Simulation summary

α-In$_2$Se$_3$-prototype In$_2$S$_3$ bilayer (top layer fourfold side down, bottom layer fourfold side up) sliding from AcBbA BcCaB to AcBbA CaAbC, under a vertical pressure of 1 GPa, sites lettered from the bottom, anions in capitals by rev-vdW-DF2 (remark: not checked against measurements) -> single-layer 2D elastic constant C$_{11}$ 78.2 N/m, single-layer 2D elastic constant C$_{12}$ 28.0 N/m
a parallel bilayer of WSi2N4 sliding from AbBcBbA BcCaCcB to AbBcBbA CaAbAaC stacking, at -4% biaxial strain, sites lettered from the bottom, anions in capitals by LDA (remark: not checked against measurements) -> single-layer 2D elastic constant C$_{11}$ 724.3 N/m, single-layer 2D elastic constant C$_{12}$ 248.8 N/m